First-principles data

a single Au adatom on Si(100)-(2×1), with one Cl on each dimer atom was studied in r2SCAN+rVV10, where its minimum adatom–Si distance at the TS of the lowest-barrier hop equals 2.50 angstrom, its zTS − z_top(clean) for the lowest-barrier hop equals -1.57 angstrom, its Bader charge at the saddle point of the lowest-barrier hop equals -0.27 e and its size of the adatom's Hirshfeld spin moment at the activated state of the easiest hop equals 0.32 μB.